Simulation summary

When a surface Al atom (bonded to 3 O, and to O of the adsorbate; 0.3 Å above the adsorbate-free surface's top heavy atom; one of 3 alike) beside intact adsorbed Ti(OiPr)4 on clean α-Al$_{2}$O$_{3}$(0001) (coverage 0.73 per nm²) is calculated with r2SCAN+rVV10, the shortest bond length Al-O is 1.71 Å, the longest bond length Al-O is 1.78 Å and the bond length Al-O (to the adsorbate) is 1.81 Å.
We ran DD-r2SCAN on Cd on Al's site in wurtzite AlN (P63mc) (in its lowest form at each charge) (remark: not checked against measurements) and found that its relaxation volume (charge +1, Fermi level at the valence band top) is 10.4 Å³, its relaxation volume (charge +1, Fermi level at the conduction band bottom) is 17.4 Å³, its slope of the formation energy with tensile biaxial strain in the (001) plane (charge +1, Fermi level at the valence band top) is -134 meV/%, its slope of the formation energy with tensile strain under uniaxial stress along [100] (charge +1, Fermi level at the valence band top, minimum over orientations) is -88 meV/% and its slope of the formation energy with tensile strain under uniaxial stress along [100] (charge +1, Fermi level at the valence band top, maximum over orientations) is -28 meV/%.
We ran r2SCAN on a Si dangling bond (backed by three C) with added F near the interface of SiO2 on 4H-SiC(1-100) (0.4 Å into the 4H-SiC from interface 2) (remark: one site in one model; the site was built around H, so may be tight; a lower structure may be missing; not checked against measurements) and found that its binding energy (positive if bound) relative to a free F atom (Fermi level at the VBM of 4H-SiC) is 4.42 eV, its binding energy (positive if bound) relative to a free F atom (Fermi level at mid-gap of 4H-SiC) is 5.72 eV and its binding energy (positive if bound) relative to a free F atom (Fermi level at the CBM of 4H-SiC) is 6.23 eV.
We ran optB88-vdW//rev-vdW-DF2 on CH$_{2}$CHCHCH$_{2}$* + O* -> CH$_{2}$CHCHCH* + OH* on Rh (111) (remark: not checked against measurements) and found that its reaction energy (each species adsorbed separately) is 0.25 eV.
When the initial complex of MoO₂F₂ with AlCl₃ on the gas-phase ligand-exchange pathway to MoO₂ClF + AlCl₂F (singlet state) is calculated with ωB97M-V//ωB97X-D3(BJ) (remark: not checked against measurements), the enthalpy at 298 K relative to the separated reactants is -99.3 kJ/mol.
When S trapped at a vacancy in Mo (Im-3m) (S next to 13 Mo) is calculated with r2SCAN, the shortest S-Mo distance is 2.53 Å and the distance of S from the nearest ideal Mo site (a vacated one) is 0.33 Å.
We ran PBE0-D3(BJ)/SMD//B3LYP-D4 with no outer waters on [Ti(H$_{3}$SiO$_{4}$)(OH)(H$_{2}$O)$_{4}$]²⁺(aq) + H$_{4}$SiO$_{4}$(aq) ⇌ [Ti(H$_{3}$SiO$_{4}$)$_{2}$(H$_{2}$O)$_{4}$]²⁺(aq) + H$_{2}$O (ligand, in any protonation state: silicate) (remark: not checked against measurements, and ωB97M-V/SMD's mean absolute error on binding constants is 8.1 log units) and found that its log10 of the equilibrium constant at 25 °C is 0.4.
We ran r2SCAN on a Zn atom (bonded to 4 O at 1.92 to 2.17 Å) in amorphous InGaZnO_x (In/Ga/Zn molar ratio 2/2/1) (defect-free, quenched sample 4) (remark: such values missed their lab check; a learned potential made the glass) and found that its quadrupole coupling C_Q of ⁶⁷Zn is 24.2 MHz and its field-gradient asymmetry η is 0.22.